Computed values

Formula  Symmetry  Method  a-axis length [Å]  Cell parameter along the c axis [Å]
Nb2SSeTe2  #156  r2SCAN+D3(BJ)  3.548  13.12